{"compound": "SnCl2", "space_group": "R-3", "method": "r²SCAN+rVV10", "formation energy from the elements [eV per atom]": -1.16, "lab value": "SnCl2 (Pnma): formation enthalpy = -325 kJ/mol (298 K)"}
{"compound": "ThZnSbN", "space_group": "P4/nmm, No. 129", "method": "DFT-HSE06", "theoretical min. direct gap [eV]": 0.46}
{"compound": "Ba₂Ge₅S₁₂", "space_group": "P1, No. 1", "method": "HSEsol", "formation energy from the elements [eV per atom]": -0.82}
{"compound": "Lu2Hf6O15", "space_group": "P1", "method": "r²SCANh", "atomic volume [Å³ per atom]": 11.6}
{"compound": "Cs₂PbHgF₆", "space_group": "Fm3̄m, No. 225", "method": "r²SCAN+rVV10", "atomic volume [Å³ per atom]": 20.4}
{"compound": "CoMn₂O₅(OH)", "space_group": "P2₁, No. 4", "method": "r²SCAN+rVV10", "atomic volume [Å³ per atom]": 8.1}
{"compound": "Li₉Al", "space_group": "P4/mmm, No. 123", "method": "DFT-PBE", "ρ [g/cm3]": 0.78, "cohesive energy per atom [eV per atom]": 1.82, "N(E_F) [per eV per atom]": 0.45}
{"compound": "RbBaCl₃", "space_group": "Pnma, No. 62", "method": "DFT-PBE", "theoretical electronic band gap [eV]": 4.84}
{"compound": "K3VO3S", "space_group": "P21/m", "method": "DFT-PBE", "formation energy from the elements [eV per atom]": -1.93}
{"compound": "Ba₂CdS₃", "space_group": "Pnma, No. 62", "method": "r²SCANh", "formation energy from the elements [eV per atom]": -1.95}
{"compound": "Gd₈O₅N₄H₂", "space_group": "R3m, No. 160", "method": "DFT-r2SCAN", "formation energy from the elements [eV per atom]": -2.44}
{"compound": "Rb₂NiPtF₆", "space_group": "P4/mmm, No. 123", "method": "r²SCAN+U", "formation energy from the elements [eV per atom]": -2.22}